DFT results

crystal  space group  system  method  result
B11 TiCu  -  at a pressure of 8 GPa  GGA-PBE  density of states N(E) averaged over approximately E_F ± 0.2 eV 0.587 states/eV per atom; average band velocity magnitude at E_F 3.866 10⁵ m/s
Hf4Nb  P-3m1  at a pressure of 0.5 GPa  DFT-LDA  density of states N(E) averaged over approximately E_F ± 0.2 eV 0.934 states/eV per atom